Relaxed structures from a DFT study of Bi on P's site at the In core of the 90° Shockley partial in InP (F-43m)

They can include metastable forms and reference structures, such as a clean host or a free molecule. Learned potentials proposed many of the starting structures, and made any amorphous part.

The defect in the dipole's cell (BiIn288P287, charge +2), relaxed in r2SCAN:
576
Lattice="20.4103 -20.5032 0.021 22.9027 20.5032 -0.0398 0 0 16.707" pbc="T T T"
P 11.431 -10.7 0.036
P 21.14 -7.26 0.006
P 28.304 -7.265 0.003
In 8.949 -6.406 0.018
In 16.344 -6.403 0.001
In 23.549 -6.396 0.004
In 30.702 -6.428 0.026
P 30.78 -3.865 0.01
P 37.687 -3.929 -0.003
P 16.524 -3.846 0.018
P 23.7 -3.837 0.001
In 3.915 -2.992 0.024
In 18.964 -2.984 0.011
In 26.106 -2.96 -0.007
P 3.56 -0.437 0.029
P 19.361 -0.447 -0.006
P 36.879 2.932 -0.011
P 22.078 2.99 -0.005
P 15.02 3.114 0.008
In 17.401 3.911 0.011
In 24.496 3.865 -0.01
In 10.311 3.968 0.008
P 31.885 6.349 0.04
P 24.601 6.419 -0.004
P 17.447 6.45 0.013
In 34.312 7.225 -0.003
In 12.674 7.283 -0.003
In 19.842 7.287 0.002
In 27.022 7.26 0
P 12.653 9.814 -0.004
P 19.842 9.835 0.007
P 27.052 9.823 -0.008
In 15.05 10.64 0.04
In 22.237 10.692 -0.008
In 29.473 10.668 0.004
P 22.179 13.249 -0.016
P 29.436 13.237 -0.016
In 17.392 14.029 -0.003
In 24.582 14.097 -0.023
P 24.42 16.656 -0.036
P 8.855 -3.837 0.07
In 8.191 0.529 0.074
In 31.868 3.771 0.113
P 15.006 13.184 0.092
In 14.556 0.604 0.202
In 33.181 -3.087 0.288
P 33.929 -0.618 0.899
In 12.079 0.596 1.542
P 36.002 -0.631 1.736
P 12.772 -3.74 1.95
In 12.68 -6.325 2.039
P 30.05 -0.5 2.009
In 25.391 0.446 1.994
In 40.845 0.451 2.023
In 23.199 17.511 2.049
P 22.845 20.061 2.017
P 17.625 -17.505 2.081
In 20.031 -16.643 2.084
P 19.913 -14.092 2.086
P 27.08 -14.033 2.072
In 15.03 -13.27 2.095
In 22.314 -13.232 2.088
P 15.042 -10.69 2.095
P 22.286 -10.679 2.087
P 29.448 -10.659 2.086
In 31.86 -9.884 2.098
In 10.218 -9.784 2.115
In 17.467 -9.826 2.096
In 24.684 -9.815 2.087
P 31.843 -7.352 2.098
P 17.524 -7.258 2.104
P 24.723 -7.263 2.088
P 10.238 -7.194 2.102
In 19.951 -6.404 2.097
In 27.121 -6.419 2.087
P 27.23 -3.863 2.078
P 5.215 -3.816 2.102
P 20.116 -3.844 2.11
In 36.507 -3.143 2.099
In 22.539 -2.967 2.089
In 29.624 -3.039 2.096
In 15.299 -2.932 2.067
P 15.903 -0.436 2.12
P 22.948 -0.426 2.062
In 4.772 0.444 2.116
In 18.285 0.432 2.111
P 4.389 2.987 2.063
P 11.445 3.041 2.051
P 18.519 2.986 2.095
P 25.713 2.991 2.066
In 35.545 3.709 2.078
In 28.167 3.821 2.073
In 6.735 3.936 2.06
In 20.914 3.858 2.09
In 13.808 3.959 2.07
P 35.514 6.303 2.07
P 21.01 6.413 2.091
P 28.245 6.389 2.081
P 13.849 6.486 2.096
In 30.679 7.23 2.13
In 9.06 7.312 2.052
In 16.258 7.273 2.104
In 23.412 7.281 2.087
P 16.247 9.814 2.122
P 23.438 9.84 2.083
P 30.707 9.814 2.093
In 18.639 10.665 2.097
In 25.848 10.694 2.08
P 18.583 13.215 2.095
P 25.81 13.258 2.068
In 20.967 14.084 2.075
In 28.223 14.121 2.075
P 20.82 16.64 2.056
In 34.224 -6.534 2.227
In 7.64 -2.928 2.163
P 7.229 -0.377 2.224
P 33.036 2.878 2.25
P 34.16 -3.999 2.41
In 32.352 0.412 2.652
P 12.351 -0.439 3.891
P 39.556 -0.44 4.036
In 28.83 0.427 4.041
In 37.076 0.422 3.982
In 11.647 -2.905 4.099
P 3.519 -0.451 4.139
P 26.445 -0.44 4.135
In 1.115 0.439 4.13
P 14.939 2.977 4.134
P 36.852 2.963 4.144
P 7.882 3.115 4.14
In 39.285 3.84 4.122
In 10.268 3.962 4.135
P 10.26 6.495 4.129
P 24.42 16.644 4.133
In 19.618 17.524 4.127
P 21.221 -17.515 4.172
In 23.613 -16.648 4.175
P 16.278 -14.104 4.176
P 23.502 -14.098 4.175
In 18.696 -13.245 4.173
In 25.888 -13.226 4.176
P 11.427 -10.693 4.191
P 18.681 -10.686 4.177
P 25.851 -10.683 4.178
In 28.246 -9.854 4.177
In 13.838 -9.778 4.174
In 21.092 -9.827 4.177
P 21.145 -7.27 4.179
P 28.247 -7.319 4.18
P 13.868 -7.19 4.161
In 30.66 -6.586 4.192
In 16.318 -6.369 4.185
In 23.55 -6.403 4.177
In 9.03 -6.257 4.187
P 30.64 -4.066 4.169
P 37.689 -3.907 4.202
P 16.44 -3.803 4.198
P 23.699 -3.848 4.173
P 9.073 -3.643 4.187
In 3.916 -2.997 4.172
In 18.911 -2.966 4.186
In 26.101 -2.986 4.167
P 19.361 -0.433 4.239
In 14.742 0.41 4.213
In 21.797 0.439 4.18
P 29.359 2.945 4.184
P 22.094 2.988 4.172
In 17.33 3.84 4.173
In 24.513 3.856 4.158
P 31.882 6.345 4.241
P 17.415 6.394 4.188
P 24.619 6.418 4.167
In 34.312 7.223 4.16
In 12.659 7.303 4.181
In 19.812 7.253 4.178
In 27.039 7.276 4.166
P 12.642 9.836 4.181
P 19.829 9.806 4.18
P 27.081 9.847 4.163
In 15.052 10.62 4.216
In 22.224 10.675 4.171
In 29.502 10.722 4.172
P 22.169 13.232 4.162
P 29.508 13.308 4.153
In 17.39 14.043 4.188
In 24.569 14.088 4.153
In 31.852 3.766 4.332
P 15.023 13.156 4.267
In 8.354 0.598 4.35
In 32.925 -3.123 4.491
P 32.252 -0.636 5.129
In 10.837 0.595 5.638
P 30.174 -0.632 5.951
P 36.122 -0.504 6.132
In 40.792 0.434 6.128
P 5.185 -3.852 6.244
In 29.585 -3.125 6.243
In 7.596 -2.935 6.209
P 6.964 -0.442 6.247
P 4.376 2.991 6.246
P 11.442 3.036 6.18
In 6.738 3.915 6.236
In 13.832 3.868 6.228
In 28.133 3.851 6.246
P 13.839 6.418 6.246
P 35.564 6.39 6.245
In 9.061 7.301 6.222
P 25.797 13.236 6.238
In 20.963 14.087 6.245
In 28.209 14.094 6.231
P 20.807 16.645 6.216
In 23.187 17.516 6.207
P 22.817 20.067 6.158
P 17.594 -17.516 6.255
In 20.006 -16.654 6.256
P 19.9 -14.099 6.266
P 27.079 -14.048 6.271
In 15.073 -13.225 6.266
In 22.303 -13.24 6.263
P 15.057 -10.656 6.258
P 22.277 -10.686 6.269
P 29.448 -10.665 6.265
In 31.854 -9.866 6.292
In 10.221 -9.787 6.274
In 17.483 -9.816 6.262
In 24.675 -9.825 6.269
P 17.535 -7.256 6.258
P 24.709 -7.274 6.271
P 31.843 -7.331 6.303
P 10.237 -7.197 6.267
In 19.959 -6.403 6.265
In 27.11 -6.448 6.274
In 12.672 -6.311 6.269
P 27.194 -3.897 6.269
P 20.122 -3.848 6.256
P 12.743 -3.72 6.283
In 36.499 -3.05 6.276
In 22.543 -2.974 6.26
In 15.255 -2.923 6.307
P 22.948 -0.435 6.271
In 4.6 0.436 6.253
In 18.139 0.435 6.318
In 25.358 0.46 6.252
P 18.495 2.978 6.263
P 25.693 3.002 6.258
In 20.903 3.843 6.255
In 35.64 3.833 6.273
P 21.004 6.401 6.263
P 28.235 6.411 6.262
In 16.237 7.252 6.276
In 23.408 7.265 6.254
In 30.666 7.256 6.305
P 16.24 9.797 6.301
P 23.433 9.824 6.256
P 30.703 9.831 6.266
In 18.634 10.647 6.267
In 25.844 10.674 6.25
P 18.586 13.196 6.266
In 34.235 -6.526 6.37
P 15.676 -0.387 6.429
P 33.221 2.935 6.43
P 34.185 -3.985 6.488
In 33.843 0.46 6.822
P 10.549 -0.43 8.024
In 29.13 0.432 8.193
In 37.357 0.399 8.166
In 10.296 3.943 8.247
P 21.208 -17.515 8.346
In 23.595 -16.636 8.339
In 25.891 -13.2 8.35
P 13.896 -7.224 8.337
P 8.847 -3.836 8.279
P 16.52 -3.848 8.333
In 3.894 -3.008 8.314
In 26.106 -2.959 8.348
In 11.262 -2.9 8.262
P 3.457 -0.463 8.335
P 39.745 -0.455 8.272
P 26.643 -0.433 8.264
In 1.045 0.433 8.318
In 21.765 0.442 8.342
In 8.173 0.465 8.267
P 36.877 2.93 8.343
P 7.943 3.018 8.295
P 29.393 2.972 8.312
P 15.012 3.107 8.339
In 24.494 3.862 8.345
In 39.286 3.852 8.319
P 24.6 6.416 8.349
P 10.258 6.472 8.301
In 34.313 7.225 8.336
In 12.665 7.27 8.325
P 12.649 9.804 8.342
P 27.051 9.819 8.345
In 22.231 10.684 8.343
P 22.169 13.241 8.335
P 29.435 13.232 8.327
In 17.389 14.026 8.35
In 24.571 14.086 8.324
P 24.401 16.642 8.294
In 19.628 17.492 8.318
P 16.279 -14.092 8.358
P 23.506 -14.086 8.352
In 18.696 -13.235 8.357
P 11.431 -10.699 8.354
P 18.675 -10.675 8.358
P 25.875 -10.655 8.358
In 13.845 -9.801 8.352
In 21.087 -9.818 8.356
In 28.278 -9.821 8.358
P 21.139 -7.26 8.359
P 28.304 -7.269 8.363
In 8.946 -6.4 8.351
In 16.342 -6.403 8.352
In 23.548 -6.395 8.358
In 30.701 -6.43 8.381
P 30.78 -3.866 8.366
P 37.685 -3.931 8.352
P 23.7 -3.837 8.354
In 18.959 -2.985 8.351
P 19.354 -0.447 8.369
P 22.075 2.988 8.35
In 17.394 3.905 8.353
P 31.886 6.349 8.388
P 17.442 6.445 8.363
In 19.836 7.281 8.352
In 27.021 7.257 8.353
P 19.836 9.829 8.359
In 15.045 10.635 8.388
In 29.472 10.665 8.357
P 15.004 13.179 8.444
In 31.868 3.772 8.465
In 33.182 -3.088 8.644
In 14.593 0.595 8.556
P 33.931 -0.618 9.255
In 12.062 0.662 9.737
P 36.004 -0.633 10.093
P 12.814 -3.691 10.259
In 7.499 -2.958 10.287
In 25.391 0.444 10.348
P 11.456 3.079 10.325
P 17.62 -17.508 10.437
In 20.024 -16.643 10.439
P 19.909 -14.091 10.442
P 27.088 -14.067 10.429
In 15.028 -13.27 10.447
In 22.308 -13.229 10.438
P 15.037 -10.688 10.445
P 22.284 -10.677 10.442
P 29.451 -10.69 10.443
In 31.858 -9.895 10.445
In 10.229 -9.818 10.442
In 17.463 -9.826 10.448
In 24.682 -9.816 10.444
P 24.721 -7.264 10.444
P 10.253 -7.238 10.413
In 19.949 -6.405 10.449
In 27.121 -6.421 10.443
In 12.677 -6.293 10.396
P 5.121 -3.858 10.415
P 27.229 -3.865 10.433
In 22.534 -2.968 10.439
In 15.339 -2.944 10.396
P 30.051 -0.501 10.361
P 7.062 -0.415 10.37
P 22.948 -0.428 10.419
In 40.839 0.447 10.388
In 4.615 0.462 10.384
P 4.38 3.007 10.41
P 18.507 2.987 10.446
P 25.711 2.989 10.42
In 35.544 3.712 10.43
In 28.166 3.816 10.426
In 6.751 3.899 10.353
In 20.907 3.854 10.443
In 13.823 3.982 10.395
P 35.51 6.307 10.418
P 21.003 6.408 10.443
P 28.243 6.382 10.434
P 13.848 6.502 10.437
In 9.072 7.275 10.397
In 23.405 7.272 10.439
P 23.427 9.83 10.435
P 30.707 9.803 10.444
In 18.639 10.666 10.449
In 25.837 10.677 10.431
P 18.582 13.216 10.448
P 25.792 13.239 10.419
In 20.966 14.084 10.428
In 28.209 14.082 10.416
P 20.825 16.639 10.408
In 23.206 17.509 10.395
P 22.838 20.058 10.39
P 31.842 -7.361 10.451
P 17.522 -7.258 10.455
P 20.11 -3.845 10.456
In 36.509 -3.145 10.455
In 29.623 -3.04 10.45
P 15.878 -0.438 10.509
In 18.269 0.436 10.485
In 30.677 7.222 10.481
In 16.259 7.28 10.452
P 16.246 9.818 10.472
In 34.223 -6.539 10.579
P 33.035 2.878 10.603
P 34.161 -4.003 10.765
In 32.352 0.412 11.005
P 12.177 -0.267 12.278
In 37.078 0.423 12.341
P 39.559 -0.441 12.404
In 28.831 0.425 12.393
In 10.351 3.898 12.438
P 21.224 -17.517 12.526
In 23.607 -16.634 12.525
P 16.275 -14.105 12.529
P 23.5 -14.09 12.529
In 18.692 -13.244 12.529
In 25.891 -13.237 12.522
P 11.423 -10.698 12.543
P 18.677 -10.686 12.531
P 25.854 -10.693 12.53
In 28.251 -9.867 12.528
In 13.832 -9.779 12.523
In 21.088 -9.827 12.53
P 21.142 -7.27 12.532
P 28.249 -7.33 12.532
P 13.87 -7.187 12.504
In 30.66 -6.591 12.544
In 9.029 -6.473 12.537
In 16.323 -6.369 12.54
In 23.547 -6.402 12.529
P 30.639 -4.07 12.522
P 23.693 -3.848 12.525
Bi 9.125 -3.601 12.527
In 3.917 -2.99 12.525
In 18.919 -2.969 12.539
In 26.096 -2.986 12.519
In 11.917 -2.797 12.466
P 3.546 -0.438 12.513
P 26.446 -0.441 12.487
In 1.122 0.436 12.499
In 21.795 0.436 12.536
In 7.757 0.627 12.511
P 29.359 2.942 12.538
P 14.929 3.022 12.487
P 22.087 2.984 12.525
P 36.85 2.965 12.499
P 7.924 3.112 12.496
In 24.506 3.848 12.512
In 39.285 3.839 12.479
In 17.337 3.854 12.527
P 10.26 6.438 12.49
P 17.415 6.406 12.541
P 24.608 6.408 12.52
In 34.312 7.219 12.513
In 12.653 7.294 12.525
In 19.815 7.258 12.531
In 27.028 7.255 12.52
P 12.635 9.827 12.533
P 19.829 9.811 12.533
P 27.058 9.821 12.516
In 22.225 10.677 12.525
In 29.478 10.675 12.526
P 22.171 13.235 12.515
P 29.47 13.25 12.505
In 17.389 14.041 12.543
In 24.571 14.088 12.506
P 24.424 16.648 12.488
In 19.627 17.523 12.483
P 37.696 -3.907 12.557
P 16.45 -3.803 12.551
P 19.359 -0.435 12.599
In 14.682 0.471 12.551
P 31.88 6.342 12.595
In 15.049 10.615 12.569
P 15.021 13.152 12.621
In 31.851 3.764 12.686
In 32.924 -3.126 12.844
P 32.251 -0.638 13.482
P 30.173 -0.634 14.304
P 36.118 -0.505 14.486
In 40.81 0.435 14.491
In 11.443 0.643 14.49
P 22.844 20.071 14.536
P 17.6 -17.516 14.609
In 20.012 -16.655 14.613
P 19.899 -14.1 14.619
P 27.089 -14.054 14.619
In 15.07 -13.226 14.619
In 22.301 -13.239 14.621
P 15.054 -10.658 14.608
P 22.276 -10.685 14.622
P 29.454 -10.68 14.616
In 31.856 -9.87 14.648
In 17.479 -9.816 14.617
In 24.673 -9.824 14.615
P 17.535 -7.256 14.614
P 24.707 -7.274 14.62
In 19.959 -6.404 14.619
In 27.109 -6.448 14.622
In 12.682 -6.326 14.615
P 5.135 -3.853 14.636
P 27.191 -3.897 14.619
P 20.118 -3.849 14.616
In 29.583 -3.126 14.595
In 36.5 -3.051 14.628
In 22.54 -2.976 14.616
P 22.954 -0.438 14.621
In 4.629 0.467 14.628
In 25.362 0.458 14.604
P 4.387 3.011 14.595
P 18.49 2.984 14.619
P 25.692 3 14.611
P 11.464 3.136 14.596
In 20.901 3.845 14.61
In 28.132 3.847 14.6
In 35.638 3.836 14.629
In 6.753 3.914 14.629
In 13.895 3.93 14.61
P 21.002 6.403 14.617
P 28.232 6.405 14.617
P 35.559 6.394 14.605
P 13.845 6.462 14.607
In 9.075 7.284 14.582
In 16.253 7.27 14.633
In 23.407 7.265 14.608
P 23.431 9.825 14.611
P 30.702 9.82 14.623
In 18.641 10.655 14.622
In 25.842 10.674 14.605
P 18.592 13.203 14.62
P 25.798 13.239 14.593
In 20.97 14.093 14.6
In 28.215 14.084 14.593
P 20.824 16.652 14.574
In 23.207 17.52 14.574
In 10.231 -9.826 14.652
P 31.843 -7.334 14.656
P 10.253 -7.245 14.658
In 34.235 -6.528 14.724
P 12.821 -3.723 14.667
In 15.316 -2.914 14.687
P 7.075 -0.394 14.681
In 18.122 0.443 14.666
In 30.664 7.247 14.661
P 16.245 9.811 14.657
P 34.186 -3.987 14.84
In 7.51 -2.942 14.772
P 15.641 -0.36 14.758
P 33.219 2.935 14.784
In 33.841 0.461 15.175
P 10.533 -0.496 16.527
In 29.131 0.432 16.547
In 37.356 0.401 16.516
In 11.294 -2.986 16.638
P 39.742 -0.455 16.623
P 26.644 -0.434 16.618
P 21.222 -17.517 16.699
In 23.608 -16.64 16.713
P 16.279 -14.092 16.711
P 23.51 -14.088 16.705
In 18.696 -13.235 16.711
In 25.89 -13.192 16.699
P 18.675 -10.675 16.711
P 25.875 -10.649 16.701
In 13.848 -9.812 16.707
In 21.088 -9.819 16.71
In 28.278 -9.815 16.702
P 13.902 -7.237 16.686
In 1.115 0.434 16.683
In 21.771 0.444 16.687
P 29.393 2.971 16.667
P 7.951 3.061 16.697
In 39.288 3.853 16.672
P 10.265 6.49 16.677
In 19.63 17.493 16.67
